PtTa2Ti (Ama2, #40)
functional: r²SCAN
remark: metallic, and in good metals electrons carry most of the heat
electronic thermal conductivity by Wiedemann Franz at 300 K: 25 W/(m K)
bulk over shear modulus: 1.89
longitudinal sound speed: 5.01 km/s
transverse sound speed: 2.79 km/s
mean sound speed: 3.11 km/s
Debye temperature: 362 K
minimum lattice thermal conductivity: 0.90 W/(m K)

Mg2LaSb2 (P-3m1, #164)
functional: r²SCAN+rVV10
remark: metallic, and in good metals electrons carry most of the heat
electronic thermal conductivity by Wiedemann Franz at 300 K (r2SCAN): 12 W/(m K)
bulk over shear modulus: 1.92
longitudinal sound speed: 4.30 km/s
transverse sound speed: 2.39 km/s
mean sound speed: 2.66 km/s
Debye temperature: 258 K
minimum lattice thermal conductivity: 0.54 W/(m K)

Al2Pd4HfY (P-6m2, #187)
functional: r²SCAN
remark: metallic, and in good metals electrons carry most of the heat
electronic thermal conductivity by Wiedemann Franz at 300 K: 35 W/(m K)
bulk over shear modulus: 2.99
longitudinal sound speed: 4.70 km/s
transverse sound speed: 2.26 km/s
mean sound speed: 2.54 km/s
Debye temperature: 290 K
minimum lattice thermal conductivity: 0.75 W/(m K)

V2NbSi6 (C222, #21)
functional: r²SCAN
remark: metallic, and in good metals electrons carry most of the heat
electronic thermal conductivity by Wiedemann Franz at 300 K: 17 W/(m K)
bulk over shear modulus: 1.20
longitudinal sound speed: 8.78 km/s
transverse sound speed: 5.52 km/s
mean sound speed: 6.08 km/s
Debye temperature: 765 K
minimum lattice thermal conductivity: 2.0 W/(m K)

Y2CoZnC (P4/mmm)
functional: r²SCAN
remark: metallic, and in good metals electrons carry most of the heat
electronic thermal conductivity by Wiedemann Franz at 300 K: 25 W/(m K)
bulk over shear modulus: 1.67
longitudinal sound speed: 5.56 km/s
transverse sound speed: 3.21 km/s
mean sound speed: 3.57 km/s
Debye temperature: 405 K
minimum lattice thermal conductivity: 0.97 W/(m K)

BaAu (Pnma)
functional: r²SCAN
remark: metallic, and in good metals electrons carry most of the heat
electronic thermal conductivity by Wiedemann Franz at 300 K: 15 W/(m K)
bulk over shear modulus: 2.66
longitudinal sound speed: 2.48 km/s
transverse sound speed: 1.24 km/s
mean sound speed: 1.39 km/s
Debye temperature: 129 K
minimum lattice thermal conductivity: 0.27 W/(m K)

GaBa2Si (Amm2, #38)
functional: r²SCAN
remark: metallic, and in good metals electrons carry most of the heat
electronic thermal conductivity by Wiedemann Franz at 300 K (PBEsol): 4.4 W/(m K)
bulk over shear modulus: 1.55
longitudinal sound speed: 3.40 km/s
transverse sound speed: 2.00 km/s
mean sound speed: 2.22 km/s
Debye temperature: 204 K
minimum lattice thermal conductivity: 0.39 W/(m K)

ScZn2 (P63/mmc)
functional: r²SCAN
remark: metallic, and in good metals electrons carry most of the heat
electronic thermal conductivity by Wiedemann Franz at 300 K: 15 W/(m K)
bulk over shear modulus: 1.55
longitudinal sound speed: 5.38 km/s
transverse sound speed: 3.17 km/s
mean sound speed: 3.51 km/s
Debye temperature: 411 K
minimum lattice thermal conductivity: 1.0 W/(m K)